Simulation summary

We ran GW (G₀W₀@HSE06) on Cu2HgSnSe3S (Cm) and found that its calculated least direct gap is 0.51 eV.

We ran r2SCAN with HSE06 band edges on Sc on Hf's site in rutile HfO2 (P42/mnm) (in the growth that favours it most) and found that its formation energy with Fermi level in mid gap is -0.40 eV.

When Sc2(SeO3)3 (P63/m) (T = 300 K) is calculated with r²SCAN, the four phonon percent of heat carrying phonons scattering is 16 and the tunnelling percent of conductivity is 19.

When Pt7InB2 (C222) is calculated with r²SCAN, the universal anisotropy index is 1.6.

When free carriers (electrons) in GaNbO4 (I-4) is calculated with HSE06 + SOC, the highest power factor over relaxation time (300 K) is 7.6 ×10¹⁰ W/(m K² s).

We ran r²SCAN on La4RhIr2 (C2/m) and found that its field gradient Vzz (Ir) is -23.6 ×10²¹ V/m², its field gradient's asymmetry (Ir) is 0.07, its quadrupole coupling size (Ir) is 465 MHz and its highest NQR line (Ir) is 233 MHz.

When SrZrSi3O9 (P-6c2) is calculated with r²SCAN, the electron polaron mass is 2.0 m_e.

When SrYCuTe2S (Cmcm) is calculated with GW (G₀W₀@r2SCAN), the calculated band gap is 1.63 eV.

When HgAsP (C2) is calculated with r2SCAN+rVV10, the vibrational free energy (50 K) is 26 meV/atom, the vibrational free energy (100 K) is 19 meV/atom, the vibrational free energy (200 K) is -9 meV/atom, the vibrational free energy (298 K) is -48 meV/atom, the vibrational free energy (600 K) is -209 meV/atom and the vibrational free energy (1000 K) is -482 meV/atom.

We ran r²SCAN on Ta2Pd5Pt5 (C2/m) and found that its field gradient's asymmetry (Ta) is 0.14.

When MnFeAl2 (Cmmm) is calculated with r²SCAN, the energy above hull is 4 meV/atom.

We ran r2SCAN with HSE06 band edges on niobium on the silicon site in SiP2O7 (P63/m) (at the chemical potential limit most favorable to the defect) (remark: further charges may be stable) and found that its formation energy with Fermi level at valence band top (charge +1) is -2.86 eV, its formation energy with Fermi level at valence band top (charge 0) is 1.25 eV and its formation energy with Fermi level at valence band top (charge -1) is 6.96 eV.

We ran r²SCAN on La5Pd5Pt2 (C2/m) and found that its field gradient Vzz (Pt) is 28.3 ×10²¹ V/m² and its field gradient's asymmetry (Pt) is 0.56.

When SrAu4In (F-43m) is calculated with r²SCAN, the field gradient Vzz (Au) is -23.0 ×10²¹ V/m², the field gradient's asymmetry (Au) is 0.00, the quadrupole coupling size (Au) is 305 MHz and the highest NQR line (Au) is 152 MHz.

When Rb2MnSnS4 (I-4) is calculated with r2SCAN + SOC, the orbital moments (spins along c, Mn) is 0.006 μB and the orbital moments (spins along a, Mn) is 0.004 μB.

When tungsten on the bismuth site in YBiO4 (P2/c) (μi fixed by the host's decomposition phases) is calculated with r2SCAN with HSE06 band edges (remark: further charges may be stable), the formation energy with Fermi level at valence band top (charge +1) is -1.72 eV and the formation energy with Fermi level at valence band top (charge 0) is 0.43 eV.

When iron on the germanium site in Ba2GeO4 (P21/c) (at the chemical potential limit most favorable to the defect) is calculated with r2SCAN with HSE06 band edges (remark: further charges may be stable), the formation energy with Fermi level at valence band top (charge 0) is 0.06 eV.

When Sr3CaZn2 (P4mm) is calculated with r²SCAN, the states at the Fermi level is 0.50 per eV per atom.

When the Mössbauer signal from 197Au nuclei in BaAuIn2 (Cmcm) is calculated with r²SCAN, the quadrupole splitting (Au) is 1.08 mm/s, the field gradient Vzz (Au) is 9.47 ×10²¹ V/m² and the field gradient's asymmetry (Au) is 0.67.

When AgCrS2 (R3m) is calculated with r2SCAN + SOC, the orbital moments (spins along c, Cr) is -0.016 μB and the orbital moments (spins along a, Cr) is -0.020 μB.

We ran r²SCAN on the Mössbauer signal from 197Au nuclei in Pt12AuIn3 (P4/mmm) and found that its quadrupole splitting (Au) is 0.03 mm/s.

We ran r2SCAN+rVV10 on LiI (Fm-3m) and found that its TO phonon at Γ is 145 cm⁻¹. Measurements on LiI (Fm-3m) find a zone-centre TO phonon of 144 cm⁻¹ (NaCl structure).

We ran r²SCAN on K2AuOH (P21/m) and found that its field gradient Vzz (Au) is -5.65 ×10²¹ V/m², its field gradient's asymmetry (Au) is 0.51, its quadrupole coupling size (Au) is 74.8 MHz and its highest NQR line (Au) is 39.0 MHz.

When the 197Au Mössbauer spectrum of RhPd2Au (R-3m) is calculated with r²SCAN, the quadrupole splitting (Au) is 0.51 mm/s, the field gradient Vzz (Au) is 4.81 ×10²¹ V/m² and the field gradient's asymmetry (Au) is 0.00.